Calculated properties

Q: What does PBEsol give for the (10-10) surface of Cs2LaAgI6 (space group P-3m1) (7.2 Å film)?
A: The γ_surf is 0.06 J m⁻².

Q: What does r2SCAN give for the BaSr2Ga2Si2 (100) surface (space group Immm) (10.4 Å film)?
A: The γ_surf is 0.88 J m⁻².

Q: What does r²SCAN+rVV10 give for the Sr (111) surface (space group Im-3m) (13.5 Å film) (remark: doubtful: it includes the strain energy of another functional's geometry)?
A: The γ_surf is 0.51 J m⁻².

Q: What does HSE06 give for the K2HgSeTe (010) surface (space group P2_1/m) (9.1 Å film)?
A: The γ_surf is 0.23 J m⁻².

Q: What does r2SCAN give for the NiCu3 (100) surface (space group I4/mmm) (3.6 Å film)?
A: The γ_surf is 1.98 J m⁻².

Task: estimate the HISS result for the PtNi3Al6 (11-20) surface (space group P3m1) (8.1 Å film) (remark: doubtful: it includes the strain energy of another functional's geometry).
Answer: γ_surf 1.85 J m⁻²

Q: What does optB88-vdW give for the BaAgSbSe3 (010) surface (space group P2_1/m) (10.6 Å film) (remark: doubtful: it includes the strain energy of another functional's geometry)?
A: The γ_surf is 0.68 J m⁻².

Task: estimate the HISS result for the (110) surface of ZrAg2In (space group Fm-3m) (7.1 Å film) (remark: doubtful: it includes the strain energy of another functional's geometry).
Answer: γ_surf 1.32 J m⁻²

Q: What does r2SCAN give for the (001) surface of Ba3Ag4Sn2 (space group C2/m) (9.3 Å film)?
A: The γ_surf is 0.50 J m⁻².

Q: What does BEEF-vdW give for the Ni2GaP (010) surface (space group P2_1/c) (8.4 Å film) (remark: doubtful: it includes the strain energy of another functional's geometry)?
A: The γ_surf is 1.25 J m⁻².

Task: estimate the r²SCAN+rVV10 result for the (100) surface of V2AuS4 (space group Imm2) (4.7 Å film).
Answer: γ_surf 1.16 J m⁻²

Q: What does r2SCAN give for the (001) surface of alpha-cristobalite SiO2 (space group P41212) (7.0 Å film)?
A: The γ_surf is 2.21 J m⁻².
When SiO2 (phase not stated) is measured, the mean surface energy is 0.2577 J/m² (powder, filler surface in air, sum of dispersion and polar components, gravimetric wetting measurement).